[PBEsol+DMFT] LaMn2Al5 in I4/mmm: computed E_gap = 0.00 eV
[DFT-HSE06] Cs2AgAuS2 in No. 40: computed E_gap = 0.88 eV